First-principles data

We ran DFT-PBEsol on an anatase cell of 8 TiO$_{2}$ units in which yttrium replaces 1 of the titanium atoms and fluorine replaces 1 of the oxygen atoms (most stable configuration found, fully relaxed cell) (remark: the same calculation in r2SCAN+rVV10 missed its lab check; these methods wrongly put other TiO2 phases below rutile) and found that its ΔE vs. rutile is -78.0 meV per formula unit.